DFT results

## pristine Ru(0001) compared to a-HfO₂ with a surface OH density of 6.7 per nm², initial uptake of bis(ethylcyclopentadienyl)ruthenium after the inhibitor 3-hexyne (100 Pa; a layer with a one-molecule gap in each cell wherever it stays), under 10 Pa of precursor
transition-state theory on rev-vdW-DF2//r²SCAN+rVV10 (no better than guessing on published processes) results
remark: this method missed its lab check on sticking probabilities; first steps on ideal surfaces, not a film's selectivity; one patch of a glass that a learned potential made; this approach missed its lab check on selectivity; uptake on Ru(0001) is rough
decadic logarithm of the uptake rate ratio r(Ru(0001))/r(HfO₂) at 150 °C: 9.7
decadic logarithm of the uptake rate ratio r(Ru(0001))/r(HfO₂) at 250 °C: 7.4
decadic logarithm of the uptake rate ratio r(Ru(0001))/r(HfO₂) at 350 °C: 6.2